Q: What does rev-vdW-DF2 give for triclinic Al2SnSi3O11 [P1, No. 1]?
A: The calculated electronic band gap is 2.20 eV.

Q: What does optPBE-vdW give for Sc5Co4Sn [P4/mmm]?
A: The calculated electronic band gap is 0.00 eV.